Calculated properties

Within DFT (r2SCAN), Ba3NF3 [Pm-3m] is found to have a formation energy per atom of -2.8 eV/atom.